First-principles data

At the GW (G₀W₀@PBE) level, antifluorite sodium selenide (+2% isotropic strain within the (001) plane) shows a calculated smallest direct gap of 3.548 eV.
At the r2SCAN level, cubic SnCa$_{3}$N (space group Pm$\bar{3}$m, #221) shows a density of states within about 0.2 eV of the Fermi level of 0.694 states/eV per atom.
At the PBEsol level, tetragonal Ir$_{2}$LaSi$_{2}$ (space group I4/mmm, #139) shows a formation energy of -1.1 eV per atom.
At the PBE level, tetragonal HfTaC$_{2}$ (space group P4/mmm, #123) shows a density of states within about 0.2 eV of the Fermi level of 0.265 states/eV per atom and a mean Fermi velocity of 8.083 10⁵ m/s.